Relaxed structures from a DFT study of a Si vacancy near the interface of pseudomorphic Si0.5Ge0.5 on Si(001)

They can include metastable forms and reference structures, such as a clean host or a free molecule. Learned potentials proposed many of the starting structures, and made any amorphous part.

A periodic cell (Ge60Si179, charge +2), relaxed in r2SCAN:
239
Lattice="12.174 0 0 0 12.174 0 0 0 33.1968" pbc="T T T"
Ge 7.911 0.592 0.694
Si 11.588 1.814 0.677
Si 3.046 3.016 0.734
Si 6.675 4.258 0.673
Ge 10.346 5.466 0.673
Ge 1.835 6.667 0.72
Si 5.467 7.96 0.693
Ge 9.12 9.161 0.702
Ge 0.63 10.31 0.704
Si 4.271 11.568 0.727
Ge 0.024 0.018 2.114
Si 3.654 1.203 2.114
Ge 7.251 2.449 2.112
Ge 10.996 3.624 2.103
Si 2.415 4.813 2.114
Ge 6.074 6.102 2.055
Ge 9.786 7.315 2.131
Si 1.229 8.494 2.126
Si 4.893 9.758 2.099
Si 8.481 10.958 2.128
Si 1.863 0.61 3.515
Si 5.446 1.787 3.519
Ge 9.128 3.037 3.522
Si 0.628 4.253 3.521
Ge 4.231 5.471 3.502
Ge 7.9 6.723 3.525
Si 11.636 7.876 3.518
Ge 3.058 9.145 3.51
Si 6.682 10.358 3.511
Ge 10.319 11.552 3.509
Ge 1.223 2.423 4.942
Ge 4.862 3.615 4.943
Si 0.023 6.061 4.888
Si 3.647 7.301 4.902
Si 7.285 8.557 4.895
Ge 10.992 9.696 4.906
Si 2.465 10.999 4.905
Si 6.08 12.167 4.901
Ge 9.725 1.207 4.99
Ge 8.496 4.868 4.963
Si 7.85 0.611 6.326
Ge 10.394 5.472 6.345
Ge 1.845 6.655 6.311
Ge 5.475 7.898 6.288
Ge 9.122 9.083 6.319
Ge 0.645 10.412 6.332
Si 4.266 11.592 6.277
Si 11.576 1.81 6.372
Si 3.037 3.05 6.362
Si 6.686 4.215 6.351
Ge 3.656 1.21 7.742
Si 7.262 2.409 7.715
Si 10.99 3.62 7.723
Si 2.462 4.845 7.745
Ge 1.204 8.518 7.734
Ge 4.853 9.773 7.697
Ge 8.55 10.982 7.719
Si 0.008 0.032 7.78
Ge 6.082 6.048 7.751
Si 9.72 7.273 7.754
Si 5.484 1.858 9.142
Ge 9.128 3.009 9.074
Si 4.247 5.436 9.147
Si 7.922 6.686 9.12
Ge 6.702 10.362 9.143
Si 10.381 11.542 9.136
Si 1.821 0.614 9.157
Ge 0.628 4.232 9.153
Ge 11.528 7.896 9.175
Ge 3.037 9.146 9.174
Ge 9.736 1.176 10.545
Si 4.833 3.633 10.533
Ge 8.513 4.862 10.513
Si 10.917 9.747 10.548
Si 2.407 10.992 10.532
Ge 6.109 0.055 10.569
Si 1.262 2.409 10.567
Si 0.035 6.07 10.556
Ge 3.663 7.258 10.574
Ge 7.317 8.493 10.559
Ge 10.371 5.482 11.936
Ge 0.588 10.36 11.928
Ge 4.22 11.596 11.947
Si 7.936 0.611 12.003
Ge 11.601 1.798 11.964
Si 3.052 3.039 11.953
Ge 6.668 4.21 11.95
Si 1.824 6.63 11.958
Si 5.496 7.876 11.959
Si 9.128 9.177 11.954
Si 3.648 1.25 13.349
Ge 1.221 8.479 13.328
Ge 4.892 9.717 13.332
Si 7.331 2.412 13.376
Ge 10.954 3.647 13.402
Si 2.435 4.84 13.355
Ge 6.061 6.07 13.401
Ge 9.695 7.332 13.354
Si 8.562 10.975 13.356
Si 12.158 12.146 13.38
Ge 1.829 0.606 14.736
Si 0.636 4.264 14.749
Ge 5.481 1.816 14.774
Si 9.099 3.056 14.777
Si 4.218 5.441 14.782
Si 7.91 6.655 14.783
Ge 11.544 7.94 14.789
Ge 3.066 9.068 14.779
Ge 6.737 10.369 14.768
Si 10.359 11.553 14.756
Ge 9.727 1.217 16.16
Ge 1.219 2.458 16.18
Si 4.866 3.661 16.168
Si 8.51 4.861 16.167
Ge 0.013 6.062 16.177
Si 3.655 7.24 16.181
Ge 7.324 8.481 16.189
Si 10.944 9.775 16.178
Ge 2.443 10.939 16.189
Si 6.082 12.159 16.198
Si 6.684 4.261 17.541
Si 7.891 0.592 17.559
Si 11.565 1.831 17.575
Si 3.081 3.04 17.556
Si 10.33 5.452 17.553
Si 1.848 6.686 17.57
Si 5.452 7.88 17.561
Si 9.164 9.13 17.575
Si 0.58 10.349 17.557
Si 4.277 11.548 17.579
Si 3.665 1.211 18.919
Si 7.301 2.435 18.904
Si 10.946 3.656 18.934
Si 2.447 4.856 18.917
Si 6.082 6.083 18.93
Si 9.756 7.28 18.922
Si 1.207 8.516 18.904
Si 4.866 9.7 18.931
Si 8.514 10.946 18.92
Si 12.166 12.171 18.921
Si 1.828 0.603 20.265
Si 5.488 1.821 20.276
Si 9.13 3.034 20.282
Si 0.635 4.263 20.293
Si 4.238 5.464 20.312
Si 7.918 6.689 20.281
Si 11.599 7.89 20.306
Si 3.003 9.111 20.303
Si 6.686 10.329 20.283
Si 10.339 11.56 20.278
Si 9.735 1.206 21.64
Si 1.218 2.421 21.631
Si 4.895 3.646 21.643
Si 8.548 4.869 21.631
Si 7.285 8.505 21.634
Si 10.938 9.722 21.629
Si 2.431 10.959 21.636
Si 6.089 12.168 21.633
Si 0.062 6.081 21.669
Si 3.618 7.288 21.662
Si 7.912 0.598 22.999
Si 11.572 1.799 22.99
Si 3.037 3.084 22.973
Si 6.72 4.266 23.004
Si 10.396 5.473 23.006
Si 5.439 7.905 23.016
Si 9.116 9.112 23.002
Si 0.613 10.296 22.976
Si 4.255 11.583 22.989
Si 2.424 4.911 24.33
Si 1.239 8.481 24.341
Si 3.649 1.241 24.357
Si 7.311 2.429 24.355
Si 10.957 3.627 24.355
Si 6.098 6.087 24.359
Si 9.741 7.289 24.355
Si 4.872 9.758 24.356
Si 8.522 10.946 24.356
Si 0.004 12.142 24.358
Si 1.827 0.608 25.699
Si 5.48 1.832 25.708
Si 9.133 3.032 25.72
Si 0.601 4.293 25.687
Si 4.249 5.509 25.691
Si 7.92 6.689 25.724
Si 11.584 7.879 25.694
Si 3.055 9.104 25.691
Si 6.7 10.345 25.718
Si 10.35 11.55 25.713
Si 6.087 -0.001 27.07
Si 9.744 1.208 27.077
Si 1.234 2.445 27.056
Si 4.856 3.651 27.06
Si 8.525 4.86 27.079
Si 12.173 6.084 27.091
Si 3.655 7.305 27.085
Si 7.307 8.517 27.076
Si 10.973 9.732 27.067
Si 2.426 10.95 27.057
Si 7.912 0.604 28.432
Si 11.574 1.835 28.421
Si 3.045 3.049 28.43
Si 6.689 4.261 28.428
Si 10.344 5.471 28.446
Si 1.829 6.696 28.443
Si 5.486 7.905 28.438
Si 9.138 9.119 28.429
Si 0.618 10.343 28.427
Si 4.263 11.553 28.418
Si 0.02 0.007 29.785
Si 3.648 1.208 29.783
Si 7.294 2.425 29.793
Si 10.962 3.646 29.801
Si 2.441 4.871 29.802
Si 6.083 6.077 29.799
Si 9.733 7.299 29.801
Si 1.223 8.527 29.8
Si 4.872 9.732 29.786
Si 8.528 10.956 29.791
Si 11.565 7.915 31.147
Si 6.694 10.344 31.147
Si 10.362 11.573 31.139
Si 1.84 0.602 31.164
Si 5.467 1.819 31.156
Si 9.127 3.034 31.151
Si 0.621 4.25 31.158
Si 4.263 5.474 31.171
Si 7.902 6.691 31.16
Si 3.055 9.13 31.158
Si 9.764 1.218 32.514
Si 1.238 2.429 32.532
Si 4.846 3.638 32.535
Si 8.489 4.85 32.505
Si 0.008 6.087 32.49
Si 3.671 7.313 32.524
Si 7.28 8.519 32.513
Si 10.96 9.747 32.495
Si 2.475 10.954 32.528
Si 6.061 12.16 32.511

A periodic cell (Ge60Si179, charge +2), relaxed in r2SCAN:
239
Lattice="12.174 0 0 0 12.174 0 0 0 33.1968" pbc="T T T"
Ge 7.912 0.603 0.694
Si 11.59 1.822 0.681
Si 3.045 3.026 0.737
Si 6.673 4.266 0.674
Ge 10.34 5.476 0.675
Ge 1.832 6.674 0.726
Si 5.465 7.967 0.696
Ge 9.117 9.165 0.71
Ge 0.629 10.316 0.71
Si 4.273 11.574 0.73
Ge 0.024 0.026 2.119
Si 3.655 1.211 2.115
Ge 7.249 2.457 2.114
Ge 10.992 3.631 2.104
Si 2.413 4.82 2.118
Ge 6.071 6.11 2.058
Ge 9.781 7.32 2.138
Si 1.227 8.501 2.132
Si 4.893 9.766 2.103
Si 8.481 10.968 2.13
Si 1.865 0.618 3.518
Si 5.445 1.796 3.522
Ge 9.126 3.044 3.526
Si 0.623 4.261 3.524
Ge 4.228 5.478 3.505
Ge 7.895 6.729 3.531
Si 11.633 7.883 3.522
Ge 3.057 9.153 3.514
Si 6.683 10.368 3.513
Ge 10.319 11.561 3.512
Si 6.079 0.002 4.904
Ge 1.222 2.431 4.944
Ge 4.86 3.623 4.946
Si 0.02 6.068 4.892
Si 3.645 7.309 4.905
Si 7.282 8.566 4.899
Ge 10.99 9.705 4.91
Si 2.464 11.007 4.908
Ge 9.723 1.215 4.994
Ge 8.493 4.875 4.968
Si 7.848 0.619 6.33
Ge 10.391 5.48 6.349
Ge 1.842 6.664 6.313
Ge 5.472 7.908 6.292
Ge 9.119 9.092 6.322
Ge 0.643 10.421 6.334
Si 4.265 11.6 6.28
Si 11.575 1.818 6.374
Si 3.034 3.059 6.365
Si 6.683 4.223 6.356
Ge 3.655 1.219 7.744
Si 7.261 2.418 7.719
Si 10.989 3.629 7.726
Si 2.46 4.854 7.747
Ge 1.201 8.527 7.737
Ge 4.849 9.781 7.702
Ge 8.546 10.99 7.723
Si 0.005 0.041 7.783
Ge 6.08 6.057 7.753
Si 9.717 7.283 7.758
Si 5.482 1.867 9.145
Ge 9.127 3.018 9.078
Si 4.244 5.446 9.149
Si 7.92 6.697 9.123
Ge 6.697 10.369 9.148
Si 10.379 11.551 9.138
Si 1.818 0.623 9.158
Ge 0.627 4.241 9.156
Ge 11.526 7.905 9.178
Ge 3.033 9.155 9.177
Ge 9.734 1.185 10.548
Si 4.832 3.643 10.535
Ge 8.513 4.872 10.515
Si 2.401 11.002 10.534
Ge 6.105 0.064 10.572
Si 1.263 2.419 10.57
Si 0.033 6.079 10.559
Ge 3.658 7.266 10.578
Ge 7.311 8.5 10.565
Si 10.913 9.756 10.551
Ge 10.37 5.492 11.94
Ge 0.584 10.369 11.932
Ge 4.214 11.606 11.947
Si 7.933 0.621 12.003
Ge 11.6 1.809 11.964
Si 3.051 3.05 11.956
Ge 6.667 4.223 11.951
Si 1.821 6.639 11.963
Si 5.489 7.883 11.965
Si 9.123 9.187 11.956
Ge 1.215 8.488 13.333
Ge 4.883 9.729 13.333
Si 3.648 1.26 13.352
Si 7.33 2.425 13.374
Ge 10.954 3.655 13.406
Si 2.432 4.848 13.361
Ge 6.056 6.076 13.409
Ge 9.689 7.341 13.357
Si 8.557 10.985 13.355
Si 12.155 12.158 13.382
Ge 1.827 0.617 14.737
Ge 5.483 1.832 14.775
Si 9.096 3.065 14.776
Si 0.633 4.274 14.755
Si 4.211 5.449 14.791
Si 7.906 6.665 14.783
Ge 11.539 7.949 14.792
Ge 3.062 9.078 14.783
Ge 6.729 10.381 14.762
Si 10.356 11.563 14.755
Si 6.087 0.003 16.194
Ge 9.724 1.224 16.163
Ge 1.216 2.467 16.19
Si 4.859 3.667 16.181
Si 8.505 4.866 16.166
Ge 0.005 6.07 16.184
Si 3.652 7.251 16.189
Ge 7.312 8.496 16.182
Si 10.941 9.787 16.181
Ge 2.441 10.952 16.191
Si 6.681 4.271 17.541
Si 7.894 0.602 17.568
Si 11.558 1.839 17.579
Si 3.068 3.05 17.576
Si 10.318 5.457 17.551
Si 1.841 6.697 17.572
Si 5.454 7.893 17.558
Si 9.15 9.143 17.56
Si 0.582 10.354 17.559
Si 4.285 11.571 17.568
Si 12.167 0.002 18.928
Si 3.658 1.211 18.937
Si 7.293 2.442 18.91
Si 10.94 3.661 18.94
Si 2.438 4.875 18.937
Si 6.074 6.09 18.931
Si 9.735 7.299 18.903
Si 1.209 8.527 18.913
Si 4.871 9.733 18.911
Si 8.521 10.949 18.931
Si 1.812 0.605 20.292
Si 5.478 1.836 20.287
Si 9.116 3.039 20.284
Si 0.613 4.266 20.29
Si 4.246 5.482 20.305
Si 7.912 6.697 20.273
Si 11.561 7.899 20.265
Si 3.038 9.139 20.267
Si 6.69 10.341 20.281
Si 10.354 11.569 20.294
Si 6.085 0.002 21.635
Si 9.728 1.209 21.649
Si 8.514 4.869 21.636
Si 7.3 8.518 21.635
Si 1.212 2.437 21.652
Si 4.867 3.663 21.655
Si 12.166 6.109 21.664
Si 3.628 7.341 21.667
Si 10.959 9.704 21.652
Si 2.438 10.932 21.666
Si 7.903 0.604 23.005
Si 11.564 1.802 22.995
Si 3.034 3.072 22.998
Si 6.698 4.266 23.006
Si 10.345 5.455 22.996
Si 1.799 6.742 23.024
Si 5.477 7.921 23.002
Si 9.12 9.125 23
Si 0.606 10.316 23.007
Si 4.258 11.587 23
Si 9.786 7.307 24.34
Si 4.817 9.737 24.347
Si 3.642 1.241 24.363
Si 7.304 2.436 24.36
Si 10.963 3.634 24.366
Si 2.428 4.92 24.378
Si 6.104 6.1 24.358
Si 8.499 10.946 24.358
Si 0 12.132 24.38
Si 1.823 0.617 25.719
Si 5.476 1.832 25.718
Si 9.132 3.039 25.721
Si 0.613 4.258 25.721
Si 4.28 5.484 25.724
Si 7.942 6.702 25.725
Si 11.61 7.926 25.695
Si 2.989 9.121 25.697
Si 6.665 10.341 25.723
Si 10.324 11.565 25.723
Si 6.076 0 27.073
Si 9.736 1.22 27.087
Si 1.22 2.439 27.086
Si 4.876 3.653 27.082
Si 8.534 4.87 27.076
Si 0.04 6.106 27.058
Si 3.624 7.31 27.053
Si 7.305 8.522 27.069
Si 10.989 9.747 27.055
Si 2.409 10.946 27.055
Si 7.906 0.608 28.437
Si 11.569 1.829 28.441
Si 3.049 3.048 28.44
Si 6.702 4.261 28.441
Si 10.354 5.498 28.427
Si 5.472 7.919 28.424
Si 9.137 9.122 28.426
Si 0.612 10.358 28.448
Si 4.258 11.553 28.426
Si 1.835 6.702 28.455
Si 0.011 0.012 29.807
Si 3.644 1.212 29.79
Si 7.301 2.43 29.804
Si 10.973 3.663 29.792
Si 2.445 4.871 29.806
Si 6.075 6.085 29.788
Si 9.739 7.309 29.797
Si 1.22 8.534 29.804
Si 4.865 9.734 29.787
Si 8.53 10.962 29.79
Si 9.135 3.049 31.148
Si 6.694 10.346 31.146
Si 1.84 0.607 31.175
Si 5.467 1.823 31.16
Si 0.622 4.259 31.162
Si 4.263 5.482 31.174
Si 7.896 6.703 31.153
Si 11.564 7.923 31.155
Si 3.051 9.134 31.165
Si 10.357 11.576 31.152
Si 9.768 1.229 32.516
Si 1.238 2.438 32.535
Si 4.846 3.645 32.536
Si 8.485 4.86 32.502
Si 0.005 6.094 32.495
Si 3.669 7.319 32.528
Si 7.28 8.526 32.514
Si 10.956 9.751 32.506
Si 2.475 10.96 32.535
Si 6.061 12.165 32.512

A periodic cell (Ge60Si179, charge +2), relaxed in HSE06:
239
Lattice="12.174 0 0 0 12.174 0 0 0 33.1968" pbc="T T T"
Ge 7.909 0.602 0.688
Si 11.59 1.819 0.675
Si 3.043 3.022 0.733
Si 6.669 4.265 0.666
Ge 10.338 5.475 0.667
Ge 1.832 6.67 0.721
Si 5.464 7.969 0.689
Ge 9.114 9.164 0.705
Ge 0.628 10.313 0.706
Si 4.272 11.572 0.726
Ge 0.024 0.024 2.115
Si 3.654 1.208 2.11
Ge 7.247 2.456 2.109
Ge 10.993 3.629 2.099
Si 2.412 4.815 2.114
Ge 6.071 6.11 2.05
Ge 9.783 7.319 2.134
Si 1.228 8.498 2.128
Si 4.894 9.766 2.098
Si 8.477 10.966 2.126
Si 1.866 0.618 3.514
Si 5.441 1.792 3.518
Ge 9.124 3.043 3.523
Si 0.624 4.259 3.52
Ge 4.228 5.476 3.5
Ge 7.894 6.73 3.527
Si 11.637 7.88 3.52
Ge 3.057 9.153 3.51
Si 6.681 10.368 3.51
Ge 10.316 11.559 3.51
Si 6.078 0 4.899
Ge 1.222 2.43 4.943
Ge 4.86 3.62 4.944
Si 0.023 6.066 4.888
Si 3.646 7.308 4.901
Si 7.282 8.568 4.895
Ge 10.992 9.702 4.908
Si 2.466 11.009 4.905
Ge 9.721 1.213 4.995
Ge 8.494 4.875 4.968
Si 7.843 0.619 6.329
Ge 10.394 5.479 6.348
Ge 1.843 6.662 6.312
Ge 5.472 7.906 6.29
Ge 9.119 9.09 6.322
Ge 0.645 10.424 6.335
Si 4.265 11.601 6.276
Si 11.575 1.817 6.376
Si 3.034 3.058 6.366
Si 6.683 4.22 6.356
Ge 3.656 1.218 7.745
Si 7.259 2.416 7.717
Si 10.992 3.627 7.726
Si 2.463 4.852 7.748
Ge 1.201 8.526 7.737
Ge 4.85 9.782 7.7
Ge 8.548 10.99 7.722
Si 0.007 0.043 7.786
Ge 6.081 6.054 7.754
Si 9.718 7.28 7.759
Si 5.483 1.868 9.147
Ge 9.127 3.015 9.076
Si 7.921 6.696 9.124
Si 10.381 11.55 9.14
Si 1.818 0.624 9.161
Ge 0.63 4.239 9.158
Si 4.245 5.443 9.152
Ge 11.525 7.905 9.182
Ge 3.034 9.155 9.18
Ge 6.698 10.371 9.15
Si 4.832 3.642 10.537
Ge 8.515 4.87 10.516
Si 2.401 11.004 10.535
Ge 6.109 0.067 10.577
Ge 9.736 1.183 10.55
Si 1.268 2.417 10.575
Si 0.037 6.078 10.562
Ge 3.66 7.264 10.581
Ge 7.313 8.5 10.566
Si 10.912 9.756 10.553
Ge 10.372 5.493 11.944
Ge 0.584 10.368 11.934
Si 7.936 0.622 12.011
Ge 11.603 1.808 11.97
Si 3.054 3.05 11.961
Ge 6.668 4.221 11.955
Si 1.823 6.635 11.967
Si 5.492 7.881 11.97
Si 9.124 9.19 11.96
Ge 4.214 11.608 11.95
Ge 1.218 8.485 13.336
Ge 4.887 9.73 13.336
Si 3.651 1.263 13.357
Si 7.334 2.424 13.381
Ge 10.957 3.656 13.412
Si 2.435 4.846 13.365
Ge 6.056 6.074 13.416
Ge 9.69 7.343 13.361
Si 8.562 10.986 13.361
Si 12.157 12.155 13.388
Ge 1.829 0.618 14.743
Ge 5.486 1.832 14.783
Si 9.098 3.067 14.784
Si 0.638 4.274 14.761
Si 4.211 5.447 14.799
Si 7.908 6.663 14.791
Ge 11.54 7.951 14.799
Ge 3.065 9.074 14.789
Ge 6.734 10.381 14.768
Si 10.358 11.563 14.762
Si 6.091 0.003 16.203
Ge 9.727 1.224 16.169
Ge 1.22 2.467 16.197
Si 4.862 3.668 16.188
Si 8.508 4.866 16.173
Ge 0.008 6.07 16.19
Si 3.655 7.248 16.196
Ge 7.316 8.496 16.19
Si 10.943 9.789 16.188
Ge 2.446 10.951 16.198
Si 6.684 4.271 17.547
Si 7.898 0.601 17.578
Si 11.56 1.84 17.589
Si 3.073 3.05 17.585
Si 10.321 5.455 17.558
Si 1.845 6.696 17.579
Si 5.455 7.891 17.564
Si 9.155 9.143 17.569
Si 0.583 10.356 17.566
Si 4.29 11.571 17.576
Si 12.171 0.002 18.934
Si 3.664 1.211 18.942
Si 7.296 2.443 18.913
Si 10.941 3.661 18.947
Si 2.442 4.875 18.942
Si 6.079 6.089 18.936
Si 9.739 7.297 18.907
Si 1.212 8.527 18.915
Si 4.877 9.732 18.915
Si 8.526 10.947 18.938
Si 1.815 0.609 20.294
Si 5.482 1.837 20.29
Si 9.118 3.037 20.288
Si 0.619 4.264 20.295
Si 4.25 5.477 20.308
Si 7.916 6.696 20.276
Si 11.566 7.899 20.266
Si 3.041 9.14 20.265
Si 6.694 10.341 20.285
Si 10.359 11.569 20.301
Si 6.092 0.004 21.635
Si 8.515 4.867 21.637
Si 7.305 8.517 21.634
Si 9.73 1.209 21.653
Si 1.215 2.436 21.656
Si 4.873 3.662 21.658
Si 12.157 6.108 21.665
Si 3.647 7.348 21.66
Si 10.956 9.696 21.654
Si 2.455 10.936 21.662
Si 7.906 0.605 23.007
Si 11.565 1.805 22.995
Si 3.038 3.068 22.997
Si 6.701 4.263 23.009
Si 10.344 5.449 23
Si 1.829 6.687 22.993
Si 5.489 7.916 23.003
Si 9.118 9.127 23.003
Si 0.599 10.366 22.984
Si 4.265 11.595 23
Si 9.768 7.3 24.332
Si 4.836 9.742 24.331
Si 3.646 1.242 24.366
Si 7.305 2.434 24.363
Si 10.961 3.63 24.37
Si 2.435 4.901 24.393
Si 6.107 6.095 24.36
Si 8.498 10.948 24.359
Si 12.169 12.147 24.393
Si 1.825 0.624 25.72
Si 5.478 1.831 25.719
Si 9.131 3.036 25.723
Si 0.609 4.252 25.723
Si 4.287 5.477 25.726
Si 7.936 6.697 25.731
Si 11.546 7.904 25.74
Si 3.041 9.137 25.72
Si 6.669 10.342 25.727
Si 10.317 11.568 25.725
Si 6.075 0 27.072
Si 9.733 1.22 27.091
Si 1.219 2.439 27.091
Si 4.877 3.648 27.085
Si 8.531 4.865 27.078
Si 0.04 6.09 27.07
Si 3.621 7.293 27.055
Si 7.302 8.521 27.069
Si 10.981 9.759 27.066
Si 2.398 10.955 27.056
Si 7.903 0.607 28.438
Si 11.567 1.828 28.442
Si 3.049 3.047 28.441
Si 6.701 4.257 28.442
Si 10.346 5.494 28.431
Si 5.469 7.92 28.42
Si 9.13 9.12 28.43
Si 4.259 11.55 28.423
Si 1.832 6.701 28.46
Si 0.61 10.356 28.453
Si 0.01 0.012 29.807
Si 3.641 1.209 29.787
Si 7.299 2.428 29.804
Si 10.971 3.66 29.793
Si 2.444 4.869 29.807
Si 6.07 6.082 29.784
Si 9.735 7.307 29.797
Si 1.218 8.533 29.805
Si 4.862 9.732 29.783
Si 8.527 10.962 29.79
Si 9.133 3.046 31.146
Si 7.891 6.702 31.148
Si 6.69 10.344 31.141
Si 10.355 11.574 31.149
Si 1.839 0.605 31.173
Si 5.463 1.82 31.156
Si 0.621 4.257 31.159
Si 4.262 5.481 31.172
Si 11.56 7.922 31.151
Si 3.05 9.133 31.162
Si 9.769 1.227 32.511
Si 1.238 2.436 32.531
Si 4.843 3.642 32.531
Si 8.481 4.857 32.494
Si 0.005 6.092 32.487
Si 3.669 7.318 32.523
Si 7.277 8.524 32.508
Si 10.954 9.75 32.499
Si 2.475 10.958 32.531
Si 6.058 12.162 32.506
